Formula  Symmetry  Functional  Remark  top zone-centre optical mode [cm-1]
Mg<sub>3</sub>GaO  #221  PBEsol  without LO-TO splitting  386